DFT results

Nb$_2$CeC$_3$ (P$\bar{3}$m1, No. 164) by r²SCAN, for its lowest face => surface formation energy per unit area 1.28 J/m², electron work function 3.03 eV
Hf$_2$AlTlO$_7$ (Cmcm, No. 63) by r²SCAN+rVV10 => net magnetic moment μ 0.0 μ_B/atom